Crystal & Symmetry & System & Functional & Remark & Result & experiment \\
\hline
intermetallic CoPd3 & Pm-3m, no. 221 & cell parameters taken from Pd3Ir & DFT-PBE & - & maximum local spin moment 2.093 μ_B; Poisson's ratio (Voigt–Reuss–Hill average) 0.324; polycrystalline longitudinal sound velocity 4.494 km/s; transverse sound velocity v_t of the polycrystalline aggregate 2.292 km/s; θ_D from elastic constants 310.0 K & unstrained CoPd3 (phase not stated): ordered moment 2 μB (for Co, neutron diffraction) \\
Ga4SeS3 & - & sheet & DFT (LDA) & doubtful & directionally averaged hole effective mass (harmonic mean) 3.685 mₑ & - \\
YPtBi & F-43m & -4.5% biaxial strain in the (111) plane & PET-OMat-S (machine-learned potential) & without LO-TO splitting & highest Γ-point phonon frequency 173 cm-1 & - \\
titanium chromium nitride Ti4CrN5 & I4/m, no. 87 & - & SevenNet-l3i5 (machine-learned potential) & - & Voigt–Reuss–Hill shear modulus 110.1 GPa; Hill Young's modulus E_H 288.5 GPa; elastic constant C11 423.6 GPa; elastic constant C12 174.0 GPa; elastic constant C13 161.0 GPa; elastic constant C33 448.0 GPa & - \\